{"formula": "monoclinic tungsten trioxide", "sg": "P21/c", "case": "interstitial Cu", "xc": "r²SCAN with HSE06 band edges", "remark": "further charges may be stable", "number of unpaired spins in charge state +3": 0.00, "number of unpaired spins in charge state +2": 1, "number of unpaired spins in charge state +1": 0.00}
{"formula": "pyrite-type CdS2", "case": "Br at the S position, Δμ at the growth limit of lowest defect ΔH_f", "xc": "r²SCAN with HSE06 band edges", "defect formation energy at the valence band maximum (q = +1) [eV]": 1.44, "defect formation energy at the valence band maximum (q = 0) [eV]": 1.55, "defect formation energy at the valence band maximum (q = -1) [eV]": 2.25}